Computed values

compound; symmetry; method; theoretical smallest direct gap [eV]
W3MoSe6Te2; Pmm2; PBE+D3(BJ); 0.938
ordered MgS0.5Se0.5; R3m; PBE0@PBE; 4.371